DFT results

KZrO3 (C2/m) was studied in r2SCAN-L, where its atomic volume equals 14.5 Å3/atom.
HfVInN (P-3m1) (on the lattice of HfTiInN) was studied in DFT-PBEsol, where its ab-plane electron-phonon resistivity at 300 K equals 49.09 micro-ohm cm, its phonon-limited resistivity along the c axis at 300 K equals 201.1 micro-ohm cm, its electron-phonon coupling strength λ equals 0.688 and its electron mean free path (EMFP) at 300 K equals 4.193 nm.
KTe (Pbam) (-2.4% biaxial strain in the (001) plane, other dimensions held) was studied in DFT-PBEsol, where its lowest zone-centre optic mode frequency (negative when imaginary) equals 10.53 cm-1.
Cu5In (R32) was studied in DFT (r2SCAN), where its atomic volume equals 13.0 Å3/atom.
Within MACE-MPA-0 (machine-learned potential), SrBO3 (P1) is found to have a lowest zone-centre optic mode frequency (negative when imaginary) of 75.04 cm-1.
Within DFT (r2SCAN), NiSn4 (I4/mmm) (-1.2% biaxial strain in the (001) plane) is found to have an atomic volume of 23.2 Å3/atom.
Within rVV10, Sn2Pt2S6TeSe (Cm) (remark: without LO-TO splitting) is found to have a highest Γ-point phonon frequency of 306 cm-1.
Within SCAN, AuCoS2 (R-3m) is found to have a calculated E_gap of 0.64 eV.
Within BLYP, LiLa2RuO6 (C2/m) (remark: not the ground state; doubtful: it includes the strain energy of another functional's geometry) is found to have an E_form of -2.67 eV per atom.
CsRb2LiF4 (Imm2) was studied in DFT (r2SCAN) (remark: doubtful), where its harmonic average of the effective mass of holes over crystal directions equals 4.174 mₑ.
SiO2 (P6322) (+2.25% shear strain between [11-20] and [1-100]) was studied in PET-OMat-S (machine-learned potential), where its energy difference ΔE with respect to the unstrained lattice equals 0.617 meV per atom and its tangential stress equals 0.718 GPa.
Within DFT (LDA), In2Ga3P2As3 (Imm2) (remark: doubtful: the gap is so narrow that the bands may be crossed or inverted) is found to have a calculated E_gap of 0.12 eV.